DFT results

When Y,Ta-codoped polar orthorhombic ZrO<sub>2</sub> (Pca2₁) with 6.25% Y and 6.25% Ta on the cation sites (ε = 0% (biaxial), (001) film, Zr<sub>28</sub>Y<sub>2</sub>Ta<sub>2</sub>O<sub>64</sub> SQS supercell, uniform P reversal along the tetragonal-mediated path) is calculated with HSE06 on r2SCAN+rVV10 geometries (remark: not checked against measurements; probably an upper bound), the switching barrier is 37.8 meV per formula unit.

When ZrO<sub>2</sub> (Pca2₁) doped with C at 6.25% of the cation sublattice (unstressed, one Zr<sub>30</sub>C<sub>2</sub>O<sub>64</sub> SQS, uniform polarization inversion, polar → tetragonal → reversed polar) is calculated with r2SCAN meta-GGA (remark: not checked against measurements; the tetragonal structure is distorted), the switching barrier is 103.4 meV per formula unit, the energy of the reversed state relative to the start, with the dopants left in place is -1.0 meV per formula unit and the spontaneous polarization (half the charge switched along c) is 48.2 μC/cm².

We ran DFT (PBEsol) on polar orthorhombic (Pca21) HfO2 with Ce on 6.25% of the cation sites ((001) film at -2% biaxial strain, one quasi-random Hf30Ce2O64 cell, uniform polarization reversal with the polar and spacer layers swapping roles) (remark: not checked against measurements) and found that its switching barrier is 65.7 meV per formula unit, its energy of the reversed state relative to the start, with the dopants left in place is 0.0 meV per formula unit and its spontaneous polarization (half the charge switched along c) is 57.3 μC/cm².

When polar orthorhombic (Pca21) ZrO<sub>2</sub> with Sr on 3.12% of the cation sites and compensating vacancies on 1.56% of the O sites (Zr<sub>31</sub>SrO<sub>63</sub> SQS (one configuration), (111) film strained biaxially by +1%, collective polarization reversal, anions crossing the cation planes, Pbcm-mediated) is calculated with DFT (PBEsol) (remark: not checked against measurements), the switching barrier is 136.4 meV per formula unit, the energy of the reversed state relative to the start, with the dopants left in place is -0.1 meV per formula unit and the spontaneous polarization (half the charge switched along c) is 66.2 μC/cm².

When Ti-doped wurtzite GaN with Ti on 12.5% of cation sites and charge-compensating vacancies on 4.17% of cation sites (0 GPa, one Ga<sub>40</sub>Ti<sub>6</sub>N<sub>48</sub> quasirandom supercell, spatially uniform +P to −P switching through P6_3/mmc) is calculated with DFT (PBEsol) (remark: not checked against measurements), the switching barrier is 316.3 meV per formula unit, the energy of the reversed state relative to the start, with the dopants left in place is 20.8 meV per formula unit and the spontaneous polarization (half the charge switched along c) is 131.4 μC/cm².

When Ge-doped wurtzite Al<sub>0.67</sub>Sc<sub>0.33</sub>N with Ge on 12.5% of cation sites and charge-compensating vacancies on 4.17% of cation sites (cell relaxed to zero stress, single Al<sub>24</sub>Sc<sub>16</sub>Ge<sub>6</sub>N<sub>48</sub> SQS, lowest-energy polarization inversion path found with no imposed uniformity, 48 f.u.) is calculated with DFT (PBEsol) (remark: not checked against measurements), the switching barrier is 43.6 meV per formula unit.

We ran HSE06 on r2SCAN+rVV10 geometries on the wurtzite polymorph of Al<sub>0.67</sub>Sc<sub>0.33</sub>N with 2.08 vacancies per 100 cation sites charge-balanced by 2.08 vacancies per 100 N sites (0 GPa, one Al<sub>31</sub>Sc<sub>16</sub>N<sub>47</sub> quasirandom supercell, spatially uniform +P to −P switching through P6_3/mmc) (remark: not checked against measurements) and found that its switching barrier is 55.3 meV per formula unit.

When polar orthorhombic Hf<sub>0.5</sub>Zr<sub>0.5</sub>O<sub>2</sub> whose cation sites are 3.12% Al and 3.12% Y, with 1.56% of the O sites vacant to compensate (cell relaxed to zero stress, single Hf<sub>15</sub>Zr<sub>15</sub>AlYO<sub>63</sub> SQS, lowest-energy polarization inversion path found with no imposed uniformity, 32 f.u.) is calculated with r2SCAN meta-GGA (remark: not checked against measurements), the switching barrier is 29.0 meV per formula unit.

We ran r2SCAN meta-GGA on w-Ga<sub>0.75</sub>Sc<sub>0.25</sub>N:Gd with Gd at 4.17% of cation sites (0 GPa, one Ga<sub>34</sub>Sc<sub>12</sub>Gd<sub>2</sub>N<sub>48</sub> quasirandom supercell, spatially uniform +P to −P switching through P6_3/mmc) (remark: not checked against measurements) and found that its switching barrier is 260.1 meV per formula unit and its energy of the reversed state relative to the start, with the dopants left in place is 4.6 meV per formula unit.

When polar orthorhombic (Pca21) Hf0.5Zr0.5O2 with Y on 3.12% of the cation sites, Gd on 3.12% of the cation sites and compensating vacancies on 1.56% of the O sites (stress-free, one quasi-random Hf15Zr15YGdO63 cell, uniform polarization reversal with the polar and spacer layers swapping roles) is calculated with HSE06 on r2SCAN+rVV10 geometries (remark: not checked against measurements), the switching barrier is 46.2 meV per formula unit.

When polar orthorhombic (Pca21) Hf<sub>0.5</sub>Zr<sub>0.5</sub>O<sub>2</sub> with Ca on 3.12% of the cation sites and compensating vacancies on 1.56% of the O sites (Zr<sub>16</sub>Hf<sub>15</sub>CaO<sub>63</sub> SQS (one configuration), (001) film strained biaxially by +2%, collective polarization reversal, anions crossing the cation planes, Pbcm-mediated) is calculated with r2SCAN+rVV10 (remark: not checked against measurements), the switching barrier is 153.5 meV per formula unit, the energy of the reversed state relative to the start, with the dopants left in place is 0.8 meV per formula unit and the spontaneous polarization (half the charge switched along c) is 68.6 μC/cm².

When polar orthorhombic Hf<sub>0.5</sub>Zr<sub>0.5</sub>O<sub>2</sub> doped with 6.25% Sc (cation-site basis) with both compensating (1.56%) and uncompensated (1.56%) vacancies on the O sites (fully relaxed, one Hf<sub>15</sub>Zr<sub>15</sub>Sc<sub>2</sub>O<sub>62</sub> SQS, uniform shift-across (SA) switching path through Pbcm, O passing through the cation planes) is calculated with DFT-LDA (remark: not checked against measurements), the switching barrier is 142.3 meV per formula unit, the energy of the reversed state relative to the start, with the dopants left in place is 7.3 meV per formula unit and the spontaneous polarization (half the charge switched along c) is 65.9 μC/cm².

We ran r2SCAN+rVV10 on polar orthorhombic (Pca21) ZrO<sub>2</sub> with Sc on 6.25% of the cation sites and compensating vacancies on 1.56% of the O sites (cell relaxed to zero stress, single Zr<sub>30</sub>Sc<sub>2</sub>O<sub>63</sub> SQS, lowest-energy polarization inversion path found with no imposed uniformity, 32 f.u.) (remark: not checked against measurements; its saddle is one of uniform reversal) and found that its switching barrier is 27.9 meV per formula unit.

When HfO<sub>2</sub> (Pca2₁) doped with Ti at 9.38% of the cation sublattice (unstressed, one Hf<sub>29</sub>Ti<sub>3</sub>O<sub>64</sub> SQS, uniform polarization inversion, polar → tetragonal → reversed polar) is calculated with HSE06 on r2SCAN+rVV10 geometries (remark: not checked against measurements; the tetragonal structure is distorted), the switching barrier is 57.8 meV per formula unit.

When polar orthorhombic Hf<sub>0.5</sub>Zr<sub>0.5</sub>O<sub>2</sub> whose cation sites are 6.25% Y and 3.12% Ge, with 1.56% of the O sites vacant to compensate (cell relaxed to zero stress, single Zr<sub>15</sub>Hf<sub>14</sub>Y<sub>2</sub>GeO<sub>63</sub> SQS, lowest-energy polarization inversion path found with no imposed uniformity, 32 f.u.) is calculated with HSE06 on r2SCAN+rVV10 geometries (remark: not checked against measurements), the switching barrier is 28.7 meV per formula unit.

We ran HSE06 on r2SCAN+rVV10 geometries on polar orthorhombic HfO<sub>2</sub> (space group Pca2₁) ((111) film, biaxial strain ε = -2%, uniform switching, oxygen passing through the cation planes via the Pbcm structure) (remark: not checked against measurements) and found that its switching barrier is 179.3 meV per formula unit.

We ran r2SCAN+rVV10 on w-AlN:B with B at 8.33% of cation sites ((0001) layer, +2% biaxial strain, one quasi-random Al<sub>44</sub>B<sub>4</sub>N<sub>48</sub> structure, lowest polarization-inversion path found with no constraint on the path, 48 formula units) (remark: not checked against measurements) and found that its switching barrier is 78.4 meV per formula unit.

When polar orthorhombic (Pca21) ZrO<sub>2</sub> with Y on 6.25% of the cation sites and compensating vacancies on 1.56% of the O sites (ε = +1% (biaxial), (111) film, Zr<sub>30</sub>Y<sub>2</sub>O<sub>63</sub> SQS supercell, uniform P reversal along the tetragonal-mediated path) is calculated with HSE06 on r2SCAN+rVV10 geometries (remark: not checked against measurements), the switching barrier is 27.5 meV per formula unit.

When wurtzite GaN alloyed with Mg at 8.33% of the metal sites and O at 8.33% of the non-metal sites (cell relaxed to zero stress, single Ga<sub>44</sub>Mg<sub>4</sub>N<sub>44</sub>O<sub>4</sub> SQS, lowest-energy polarization inversion path found with no imposed uniformity, 48 f.u.) is calculated with DFT (PBEsol) (remark: not checked against measurements), the switching barrier is 101.2 meV per formula unit.

When wz-AlN ((0001) film, -2% biaxial strain, lowest-barrier unconstrained switching path found, 48 f.u.) is calculated with r2SCAN meta-GGA (remark: not checked against measurements), the switching barrier is 101.7 meV per formula unit.

When ZrO<sub>2</sub> (Pca2₁) doped with Ge at 6.25% of the cation sublattice ((111) layer, +1% biaxial strain, one quasi-random Zr<sub>30</sub>Ge<sub>2</sub>O<sub>64</sub> structure, lowest polarization-inversion path found with no constraint on the path, 32 formula units) is calculated with r2SCAN meta-GGA (remark: not checked against measurements; the path passes a structure below both polar states), the switching barrier is 3.6 meV per formula unit.

When w-Ga<sub>0.75</sub>Sc<sub>0.25</sub>N:Lu with Lu at 8.33% of cation sites (0 GPa, one Ga<sub>32</sub>Sc<sub>12</sub>Lu<sub>4</sub>N<sub>48</sub> quasirandom supercell, spatially uniform +P to −P switching through P6_3/mmc) is calculated with r2SCAN+rVV10 (remark: not checked against measurements), the switching barrier is 213.7 meV per formula unit, the energy of the reversed state relative to the start, with the dopants left in place is 7.9 meV per formula unit and the spontaneous polarization (half the charge switched along c) is 114.5 μC/cm².

We ran r2SCAN+rVV10 on polar orthorhombic (Pca21) ZrO<sub>2</sub> with Sr on 6.25% of the cation sites and compensating vacancies on 3.12% of the O sites (cell relaxed to zero stress, single Zr<sub>30</sub>Sr<sub>2</sub>O<sub>62</sub> SQS, lowest-energy polarization inversion path found with no imposed uniformity, 32 f.u.) (remark: not checked against measurements) and found that its switching barrier is 21.9 meV per formula unit.

When wurtzite AlN with Mg on 8.33% of the cation sites and O on 8.33% of the anion sites (stress-free, one quasi-random Al44Mg4N44O4 cell, lowest unconstrained path found for polarization reversal in 48 formula units) is calculated with r2SCAN meta-GGA (remark: not checked against measurements), the switching barrier is 77.5 meV per formula unit.